Computed values

Within r²SCAN, Au₂Rb₅Te in #140 is found to have a spectral extent of optical hyperbolicity of 0.00 eV and a mean imaginary dielectric constant ε₂ due to interband transitions at wavelengths of 800 to 2500 nm of 1.5.
Ga₂YLa in #123 was studied in r²SCAN, where its spectral extent of optical hyperbolicity equals 0.04 eV and its mean imaginary dielectric constant ε₂ due to interband transitions at wavelengths of 800 to 2500 nm equals 33.
Within r²SCAN, Ga₃Cu₄La₂Si in #115 is found to have a spectral extent of optical hyperbolicity of 0.00 eV and a mean imaginary dielectric constant ε₂ due to interband transitions at wavelengths of 800 to 2500 nm of 32.
Within r²SCAN, Sn₂RhZr₆ in #189 is found to have a spectral extent of optical hyperbolicity of 0.00 eV and a mean imaginary dielectric constant ε₂ due to interband transitions at wavelengths of 800 to 2500 nm of 29.
Zn₅Pd₄Ta in #123 was studied in r²SCAN, where its spectral extent of optical hyperbolicity equals 0.00 eV and its mean imaginary dielectric constant ε₂ due to interband transitions at wavelengths of 800 to 2500 nm equals 44.
InAu₃La in #63 was studied in r²SCAN, where its spectral extent of optical hyperbolicity equals 0.00 eV and its mean imaginary dielectric constant ε₂ due to interband transitions at wavelengths of 800 to 2500 nm equals 42.
Within r²SCAN, Au₅Sr₂Ge in #107 is found to have a spectral extent of optical hyperbolicity of 0.00 eV and a mean imaginary dielectric constant ε₂ due to interband transitions at wavelengths of 800 to 2500 nm of 38.
CaPtIn in Pnma was studied in r²SCAN, where its spectral extent of optical hyperbolicity equals 0.00 eV and its mean imaginary dielectric constant ε₂ due to interband transitions at wavelengths of 800 to 2500 nm equals 32.
Ir₂Si₃ in #194 was studied in r²SCAN, where its spectral extent of optical hyperbolicity equals 0.00 eV and its mean imaginary dielectric constant ε₂ due to interband transitions at wavelengths of 800 to 2500 nm equals 24.
Within r²SCAN, RhCa₂Ba in #63 is found to have a spectral extent of optical hyperbolicity of 0.00 eV and a mean imaginary dielectric constant ε₂ due to interband transitions at wavelengths of 800 to 2500 nm of 24.
Within r²SCAN, InRh₂Mg₃ in #65 is found to have a spectral extent of optical hyperbolicity of 0.00 eV and a mean imaginary dielectric constant ε₂ due to interband transitions at wavelengths of 800 to 2500 nm of 30.
Ga₄Ir₅Ca₂ in #69 was studied in r²SCAN, where its spectral extent of optical hyperbolicity equals 0.00 eV and its mean imaginary dielectric constant ε₂ due to interband transitions at wavelengths of 800 to 2500 nm equals 46.